Simulation summary

orthorhombic MgCoNi (Imma) | DFT-r2SCAN | relative change in magnetic moments Δm/m at ΔV/V = +1% 0.67 %
cubic Ba2EuMoO6 (Fm-3m) | DFT-r2SCAN | relative change in magnetic moments Δm/m at ΔV/V = +1% 0.01 %